DFT results

Compound; Case; Functional; Remark; Result
amorphous In-Ga-Zn-O (In:Ga:Zn = 3:1:1); nearest metal to an H on metal at an O vacancy holding one H (charge +1); HSE06 ΔSCF on r2SCAN geometries; "not checked against measurements; a learned potential made the glass"; scatter (1σ) of the core-level Zn 2p binding-energy shift (over 6 sites where that is Zn) 0.26 eV
low-density non-crystalline InGaZnO4 (mass density 4.75 g/cm³); metal atom (of those within 4 Å) whose 1s level changes most at an O vacancy (charge +2); HSE06 ΔSCF on r2SCAN geometries; "not checked against measurements; a learned potential made the glass; some sites include a lasting rearrangement of the glass"; scatter (1σ) of the core-level Zn 2p binding-energy shift (over 14 sites where that is Zn) 0.53 eV
amorphous gallium zinc oxide with an atomic Ga:Zn ratio of 1:2; "metal with a share of the trapped electrons at interstitial H (charge -1; with two electrons trapped on metals)"; LAK ΔSCF on r2SCAN geometries; "not checked against measurements; a learned potential made the glass; some sites may ionize in a larger cell; most sites include a lasting rearrangement of the glass; most sites are probably less stable than at charge +1"; scatter (1σ) of the core-level Zn 2p binding-energy shift (over 38 sites where that is Zn) 0.31 eV
amorphous In-Ga-Zn oxide (In:Ga:Zn = 2:1:2); "nearest metal to an H on metal at an O vacancy holding one H (charge -1; with two electrons trapped on metals)"; LAK ΔSCF on r2SCAN geometries; "not checked against measurements; a learned potential made the glass; some sites may ionize in a larger cell; most sites are probably less stable than at charge +1"; scatter (1σ) of the core-level Zn 2p binding-energy shift (over 7 sites where that is Zn) 0.20 eV
amorphous In-Ga-Zn-O (In:Ga:Zn = 3:1:2); metal atom (of those within 4 Å) whose 1s level changes most at an O vacancy (charge +2); r2SCAN ΔSCF; "not checked against measurements; a learned potential made the glass; some sites include a lasting rearrangement of the glass"; scatter (1σ) of the core-level Zn 2p binding-energy shift (over 12 sites where that is Zn) 0.28 eV
amorphous In-Ga-Zn oxide (In:Ga:Zn = 4:1:1); "metal with a share of the trapped electrons at interstitial H (charge -1; with two electrons trapped on metals)"; r2SCAN ΔSCF; "not checked against measurements; a learned potential made the glass; most sites may ionize in a larger cell; some sites include a lasting rearrangement of the glass; most sites are probably less stable than at charge +1"; scatter (1σ) of the core-level Zn 2p binding-energy shift (over 4 sites where that is Zn) 0.21 eV